First-principles data

BiMnInO6 (P-31c) by r²SCAN + spin-orbit coupling => m_orb(Mn) for M ∥ [−0.12 0 1] -0.017 Bohr magnetons, m_orb(Mn) for M ∥ [1 0 0.04] -0.016 Bohr magnetons